Compound, Symmetry, System, Functional, Result
monoclinic barium magnesium oxide Ba2MgO3, C2/c, positive charge carriers (holes), r2SCAN + SOC, thermopower at 900 K for a doping level of 1e+18 cm⁻³ 855 μV K⁻¹; thermopower at 900 K for a doping level of 1e+19 cm⁻³ 657 μV K⁻¹; thermopower at 900 K for a doping level of 1e+20 cm⁻³ 459 μV K⁻¹; thermopower at 900 K for a doping level of 1e+21 cm⁻³ 264 μV K⁻¹
tetragonal barium titanium sulfide Ba3TiS5, I4/mcm, positive charge carriers (holes), r2SCAN + SOC, thermopower at 900 K for a doping level of 1e+18 cm⁻³ 707 μV K⁻¹; thermopower at 900 K for a doping level of 1e+19 cm⁻³ 509 μV K⁻¹; thermopower at 900 K for a doping level of 1e+20 cm⁻³ 316 μV K⁻¹; thermopower at 900 K for a doping level of 1e+21 cm⁻³ 144 μV K⁻¹
orthorhombic B2Ga2O7Sr, Cmcm, CB electrons, r2SCAN + SOC, thermopower at 900 K for a doping level of 1e+18 cm⁻³ -529 μV K⁻¹; thermopower at 900 K for a doping level of 1e+19 cm⁻³ -333 μV K⁻¹; thermopower at 900 K for a doping level of 1e+20 cm⁻³ -152 μV K⁻¹
orthorhombic Ba2Sn intermetallic, Pnma, CB electrons, HSE06 + SOC, thermopower at 900 K for a doping level of 1e+18 cm⁻³ -133 μV K⁻¹; thermopower at 900 K for a doping level of 1e+19 cm⁻³ -241 μV K⁻¹; thermopower at 900 K for a doping level of 1e+20 cm⁻³ -165 μV K⁻¹; thermopower at 900 K for a doping level of 1e+21 cm⁻³ -83 μV K⁻¹
BaSrHfSnO6, F-43m, holes, r2SCAN + SOC, thermopower at 900 K for a doping level of 1e+18 cm⁻³ 841 μV K⁻¹; thermopower at 900 K for a doping level of 1e+19 cm⁻³ 643 μV K⁻¹; thermopower at 900 K for a doping level of 1e+20 cm⁻³ 444 μV K⁻¹; thermopower at 900 K for a doping level of 1e+21 cm⁻³ 246 μV K⁻¹
NaYS2, R-3m, electrons, r2SCAN + SOC, thermopower at 900 K for a doping level of 1e+18 cm⁻³ -687 μV K⁻¹; thermopower at 900 K for a doping level of 1e+19 cm⁻³ -489 μV K⁻¹; thermopower at 900 K for a doping level of 1e+20 cm⁻³ -294 μV K⁻¹; thermopower at 900 K for a doping level of 1e+21 cm⁻³ -124 μV K⁻¹
rhombohedral P2S6Sn, R3, positive charge carriers (holes), r2SCAN + SOC, thermopower at 900 K for a doping level of 1e+18 cm⁻³ 794 μV K⁻¹; thermopower at 900 K for a doping level of 1e+19 cm⁻³ 597 μV K⁻¹; thermopower at 900 K for a doping level of 1e+20 cm⁻³ 399 μV K⁻¹; thermopower at 900 K for a doping level of 1e+21 cm⁻³ 206 μV K⁻¹
HfTiO4, P-1, holes, r2SCAN + SOC, thermopower at 900 K for a doping level of 1e+18 cm⁻³ 858 μV K⁻¹; thermopower at 900 K for a doping level of 1e+19 cm⁻³ 660 μV K⁻¹; thermopower at 900 K for a doping level of 1e+20 cm⁻³ 462 μV K⁻¹; thermopower at 900 K for a doping level of 1e+21 cm⁻³ 270 μV K⁻¹